We ran r2SCAN+rVV10//rev-vdW-DF2 on SiCl3N(CH3)2 adsorbed on the NiSi (010) facet terminated by nickel and silicon (b axis shortest, c axis longest) (remark: the same calculation in rev-vdW-DF2 missed its lab check on binding energies) and found that its harmonic free energy of adsorption at 10 Pa and 200 °C is 0.57 eV, its harmonic free energy of adsorption at 10 Pa and 300 °C is 0.83 eV and its harmonic free energy of adsorption at 10 Pa and 400 °C is 1.10 eV.

We ran r2SCAN meta-GGA on a Zn atom (bonded to 4 O; 3.82 Å from the defect) at an O vacancy holding two H (charge +2; as one H on metal and a hydroxyl; the missing O was bonded to 2 In and 2 Zn; nearest metals Zn at 1.9 Å, In at 2.2 Å, In at 2.5 Å, Zn at 2.6 Å and Ga at 3.3 Å) in amorphous In-Ga-Zn oxide (In:Ga:Zn = 1:1:2) (remark: such values missed their lab check; a learned potential made the glass) and found that its ⁶⁷Zn quadrupole coupling constant (C_Q) is 17.2 MHz and its EFG asymmetry parameter η is 0.48.

When Al(CH3)Cl2 + HCl → AlCl3 + CH4 (gas-phase protonolysis) is calculated with ωB97M-V//ωB97X-D3(BJ), the Eckart-barrier tunneling enhancement factor at the highest saddle point at 100 °C is 1.6, the Eckart-barrier tunneling enhancement factor at the highest saddle point at 200 °C is 1.3, the Eckart-barrier tunneling enhancement factor at the highest saddle point at 300 °C is 1.2 and the Eckart-barrier tunneling enhancement factor at the highest saddle point at 400 °C is 1.1.

When polar o-HfO2 co-doped on the cation sublattice with Ba (6.25%) and W (6.25%) (zero stress, one Hf28Ba2W2O64 special quasirandom structure (SQS)) is calculated with r2SCAN+rVV10, the mean Bader charge on Ba atoms is 1.54 e, the mean Bader charge on Hf atoms is 2.73 e, the mean Bader charge on W atoms is 3.12 e and the mean Bader charge on O atoms is -1.34 e.

When gaseous NbC13H31O5 in the saturated vapor over solid Nb2(OiPr)8(OMe)2 (molecular crystal, space group P-1, 1 formula unit per primitive cell, hypothetical packing copied from the Ta analogue) is calculated with PBE0-D4//rev-vdW-DF2 (remark: the same calculation in rev-vdW-DF2 missed its lab check on differences between like compounds; melting and decomposition are ignored; this method overstates metal-organics' vapor pressures, on average over tenfold; a very soft mode may overstate the entropy and pressure), the mole fraction at the temperature giving a vapor pressure of 1 Torr is 0.91.

We ran HSE06 ΔSCF on r2SCAN geometries on an O atom (neighbours Ga at 1.90 Å (which has 5 O), Ga at 1.95 Å (6 O), Zn at 1.97 Å (4 O); 2.69 Å from the defect) at interstitial H (charge -1; as H on metal; nearest metals Ga at 1.5 Å, Zn at 2.0 Å, Ga at 3.0 Å, Ga at 3.3 Å and Ga at 3.3 Å) in a-Ga-Zn-O (cation ratio Ga:Zn = 5:1) (remark: not checked against measurements; a learned potential made the glass; usually not the lowest form at this charge; includes a lasting rearrangement of the glass; without the cell's charged background, about 0.2 eV higher per unit of positive charge) and found that its O 1s core-level shift (CLS) from the mean O binding energy in the pristine film is -1.35 eV.

When the recoil ejection of HfF4 from the surface of reconstructed clean m-HfO2(001) surface, subsequently with O exchanged for 2 F (5.7 per nm²) (HfF4 kicked as a unit along the outward surface normal, shared ligands included, bound by 3 Hf-O and 3 F-Hf bonds, Hf 1.69 Å below the topmost atom, 1.06 nm² supercell, T = 0 K) is calculated with r2SCAN meta-GGA (remark: not checked against measurements), the energy required to fully detach neutral HfF4 without re-optimisation of either fragment is 10.67 eV.

When the aqueous oxidation of the Si-Si bond of Si(NH2)3-SiH3 (a cluster model of silicon-rich nitride) by HO2⁻ (microsolvated by 3 additional H2O, c(etchant) = 1 mol/L, oxidation in multiple steps) is calculated with ωB97M-V/SMD//B3LYP-D4 (remark: this method missed its lab check; the change with temperature is unreliable), the overall free-energy barrier ΔG‡ (80 °C, largest climb from the reactants or any earlier minimum) is 48.4 kJ/mol and the log10 of the reaction rate per bond in 1/s from the Eyring equation at 80 °C with 1 M etchant is 5.7.

When a Zn atom (bonded to 3 O; 3.86 Å from the defect) at interstitial H (charge -1; as a hydroxyl; nearest metals Ga at 2.5 Å, Ga at 2.7 Å, Ga at 3.1 Å, Ga at 3.3 Å and Ga at 3.3 Å) in amorphous Ga-Zn oxide (Ga:Zn = 2:1) is calculated with r2SCAN meta-GGA (remark: not checked against measurements; a learned potential made the glass; metals trap two of the electrons; includes a lasting rearrangement of the glass; without the cell's charged background, about 0.2 eV higher per unit of positive charge; with the core hole its sign may differ), the Zn 1s binding energy shift without final-state effects, relative to the Zn average in the defect-free film is 0.59 eV and the defect-induced initial-state shift in the Zn 1s binding energy of the same atom is 0.05 eV.

When the reaction H2* → 2 H* on Ru/Si-terminated CsCl-type RuSi(110) precovered with 6.2 P per nm² (slab area 0.97 × 10⁻¹⁴ cm² per cell) is calculated with harmonic transition-state theory on rev-vdW-DF2 (remark: this method missed its lab check on clean surfaces' barriers), the log10(kf/s⁻¹) at 200 °C is 3.3, the log10(kf/s⁻¹) at 300 °C is 4.6, the log10(kf/s⁻¹) at 400 °C is 5.5, the log10 of the reverse reaction rate per site in s⁻¹ at unit coverages and 300 °C is 6.9 and the base-10 logarithm of the reactive sticking coefficient at 300 °C is -7.0.

We ran r2SCAN on r2SCAN+rVV10 geometries on an O atom (in OH; bonded to H, and to Si of the surface; donating an H bond to N) of reacted O3 (split into OH (with H from the slab, on Si), O (on Si) and O (on N)) on β-Si3N4(0001) with 6.0 Si-H and 6.0 NH per nm² (coverage 0.67 per nm²) (remark: other products may be lower) and found that its ground-state QTAIM charge of O is -1.47 e, its final-state Bader charge of O, including the core-hole charge is -1.07 e and its adsorbate's uptake of Bader electrons in response to core ionisation (overstates the charge transfer) is 0.21.

When an N atom (bonded to 2 C and Si, and to Ru of the surface; one of 2 alike) of intact adsorbed SiH2(NMe2)2 on (2×2)-O/Ru(0001) (0.25 ML, hcp hollow) (coverage 0.99 × 10¹⁴ cm⁻²) is calculated with r2SCAN ΔSCF on r2SCAN+rVV10 geometries (remark: its lab check passed, but had no case like this; at best metastable, as a reacted form is lower; a bond of the surface opens), the binding energy of the N 1s photoemission line (zero at the Fermi level, calibrated using one measured line) is 398.01 eV.